According to r2SCAN+rVV10, LaKTe$_2$ in R$\bar{3}$m has a crystallographic density D$_x$ of 4.69 g/cm³ and a cohesive energy per atom of 4.28 eV/atom.
According to r2SCAN, of the electrons alone, at long wavelengths, Te2SeO7 in Pnma has a refractive index anisotropy (Δn) of 0.113 and a real part of the refractive index of 1.969.